DFT results

Calculations on PdCd2Al in Pm with r²SCAN yield a density of states N(E) averaged over approximately EF ± 0.2 eV of 0.338 states/eV per atom. Calculations on trigonal BaSrHgP2 in P3m1 with LDA yield a density of states N(E) averaged over approximately EF ± 0.2 eV of 0.107 states/eV per atom. Calculations on orthorhombic PtSi in Pnma (+2% uniaxial strain along [100]) with GGA-PBE yield a density of states N(E) averaged over approximately EF ± 0.2 eV of 0.256 states/eV per atom, an E(ε) − E(0) of 3.209 meV atom⁻¹ and a tension-positive uniaxial stress of 3.364 GPa. With rev-vdW-DF2, we obtain for trigonal VReS3Se in P3m1 a density of states N(E) averaged over approximately EF ± 0.2 eV of 0.822 states/eV per atom, a spin polarization near the Fermi level of -6.27 % and a largest single-site spin moment (m_max) of 0.438 μ_B. Calculations on epsilon-NbN (started as P63/mmc) with WC yield a density of states N(E) averaged over approximately EF ± 0.2 eV of 0.596 states/eV per atom. With revPBE, we obtain for orthorhombic YZnIn in Imma (+1.5% uniaxial strain along [010]) a density of states N(E) averaged over approximately EF ± 0.2 eV of 0.809 states/eV per atom, an E(ε) − E(0) of 1.255 meV atom⁻¹ and a tension-positive uniaxial stress of 1.335 GPa. Calculations on Pd4SiGe3 in Pm (on the lattice of Ni4SiGe3) with revPBE yield a density of states N(E) averaged over approximately EF ± 0.2 eV of 0.195 states/eV per atom. With LAK, we obtain for tetragonal YPt2InP in P4/nmm (at 5 GPa) a density of states N(E) averaged over approximately EF ± 0.2 eV of 0.538 states/eV per atom. Calculations on orthorhombic ZrGe2O in Cmmm with LAK yield a density of states N(E) averaged over approximately EF ± 0.2 eV of 0.282 states/eV per atom. Calculations on tetragonal Ba2TiNbO6 in P4/mmm (at 7.5 GPa) with r²SCAN yield a density of states N(E) averaged over approximately EF ± 0.2 eV of 0.189 states/eV per atom. Calculations on tetragonal CuSnO2 in P4mm with r²SCAN yield a density of states N(E) averaged over approximately EF ± 0.2 eV of 0.341 states/eV per atom and an average Fermi velocity of 3.953 10⁵ m/s. Calculations on orthorhombic GeSiSb2Cl2 in Pmm2 with r2SCAN+D3(BJ) (remark: doubtful) yield a density of states N(E) averaged over approximately EF ± 0.2 eV of 0.358 states/eV per atom. With GGA-PBE, we obtain for rhombohedral TiNb4C2N3 in R-3m (at 5 GPa) (remark: doubtful) a density of states N(E) averaged over approximately EF ± 0.2 eV of 0.390 states/eV per atom. With WC, we obtain for hexagonal Ni3Si2 in P-6m2 a density of states N(E) averaged over approximately EF ± 0.2 eV of 0.425 states/eV per atom. With GGA-PBEsol, we obtain for monoclinic Pt3NiGe2Si2 in Pm a density of states N(E) averaged over approximately EF ± 0.2 eV of 0.302 states/eV per atom. Calculations on tetragonal Sc2Al2As3N in I4/mmm with PBEsol+SOC yield a density of states N(E) averaged over approximately EF ± 0.2 eV of 0.167 states/eV per atom. Calculations on trigonal TaMoSe2Te2 in P3m1 (+0.8% biaxial strain in the (0001) plane) with TPSS yield a density of states N(E) averaged over approximately EF ± 0.2 eV of 0.513 states/eV per atom. Calculations on orthorhombic Sn2SbVO6 in Pmm2 (on the lattice of Sn2SbNbO6) with GGA-PBEsol yield a density of states N(E) averaged over approximately EF ± 0.2 eV of 0.275 states/eV per atom, a spin polarization near the Fermi level of 75.01 % and a largest single-site spin moment (m_max) of 0.476 μ_B. Calculations on tetragonal Ba2RuNbO6 in P4/mmm with GGA-PBE yield a density of states N(E) averaged over approximately EF ± 0.2 eV of 0.268 states/eV per atom and a largest single-site spin moment (m_max) of 0.888 μ_B. With GGA-PBE, we obtain for tetragonal SrCaFe2O4 in I4/mmm a density of states N(E) averaged over approximately EF ± 0.2 eV of 0.447 states/eV per atom, a spin polarization near the Fermi level of -69.64 % and a largest single-site spin moment (m_max) of 2.738 μ_B. With LDA, we obtain for tetragonal ordered Ta0.5Nb0.5P4 in P4/mmm a density of states N(E) averaged over approximately EF ± 0.2 eV of 0.346 states/eV per atom. With r2SCAN+rVV10, we obtain for trigonal SnTiTe4 in P-3m1 (at 4.5 GPa) a density of states N(E) averaged over approximately EF ± 0.2 eV of 0.367 states/eV per atom. Calculations on orthorhombic Ag3As in Pmm2 (+2% biaxial strain in the (001) plane) with GGA-PBEsol yield a density of states N(E) averaged over approximately EF ± 0.2 eV of 0.288 states/eV per atom, an average Fermi velocity of 7.892 10⁵ m/s, an E(ε) − E(0) of 4.576 meV atom⁻¹ and a ⟨σ∥⟩ (tension positive) of 2.085 GPa. With LDA, we obtain for trigonal ScVCl6 in P-31m a density of states N(E) averaged over approximately EF ± 0.2 eV of 0.771 states/eV per atom, a spin polarization near the Fermi level of 99.98 % and a largest single-site spin moment (m_max) of 1.685 μ_B.